Calculated properties

Task: estimate the HSE06 hybrid DFT result for near-interface O interstitial in the o-Hf0.5Zr0.5O2(100)/a-SiO2 stack (0.8 Å into the amorphous SiO2 from interface 2, bonded to 1 O + 1 Si at charge +2, bonded to 1 Hf + 2 Si at charge -2) (remark: one site in one model; not converged with the cell's size; this method missed its lab check).
Answer: transition level above valence band of orthorhombic Hf0.5Zr0.5O2 (0/-2) 2.80 eV, transition level below conduction band of orthorhombic Hf0.5Zr0.5O2 (0/-2) 2.77 eV, transition level above valence band of amorphous SiO2 (0/-2) 3.27 eV and transition level below conduction band of amorphous SiO2 (0/-2) 4.20 eV

Q: What does TASK give for an O vacancy in the interfacial region of orthorhombic Hf0.5Zr0.5O2(100) on amorphous Al2O3 (1.3 Å into the amorphous Al2O3 from interface 1, at a site bonded to 3 Al) (remark: one site in one model; a metastable level in HSE06; the same calculation in HSE06 missed its lab check)?
A: The transition level above valence band of orthorhombic Hf0.5Zr0.5O2 (+1/0) is 3.05 eV.